PbNb6S16 [Amm2, orthorhombic] (at p = 1 GPa) was studied in r2SCAN meta-GGA, where its longest distance from Pb to its first shell of neighbours equals 3.303 Å and its change in volume equals -1.877 %.
Within HSE06 hybrid DFT, Pb3SnS2Se2 [Pmm2, orthorhombic] (uniaxially strained by +0.5% along [100]) is found to have a longest distance from Pb to its first shell of neighbours of 3.182 Å.
α-lead dioxide (uniaxially strained by -2.4% along [100]) was studied in r2SCAN meta-GGA, where its longest distance from Pb to its first shell of neighbours equals 2.229 Å and its mean transverse strain equals 1.123 %.
Ag2HgPbS2Te2 [C2, monoclinic] (uniaxially strained by -2% along [010]) was studied in r2SCAN meta-GGA, where its longest distance from Pb to its first shell of neighbours equals 2.894 Å and its mean transverse strain equals 0.852 %.
Cs4Pb4I3Cl9 [Pm, monoclinic] (under biaxial strain of +1% in the (100) plane) was studied in r2SCAN meta-GGA, where its longest distance from Pb to its first shell of neighbours equals 3.453 Å and its strain normal to the (100) plane equals -1.056 %.
Within r2SCAN meta-GGA, PbSi5 [Fmm2, orthorhombic] (at p = 2 GPa) is found to have a longest distance from Pb to its first shell of neighbours of 2.667 Å and a change in volume of -2.641 %.
Within r2SCAN+rVV10, Pb5GeO8 [P-1, triclinic] is found to have a longest distance from Pb to its first shell of neighbours of 2.517 Å.
Within HSE06 hybrid DFT, Pb6S2SeTe3 [Pmmm, orthorhombic] (under biaxial strain of +1.5% in the (001) plane) is found to have a longest distance from Pb to its first shell of neighbours of 3.222 Å and a strain normal to the (001) plane of -0.979 %.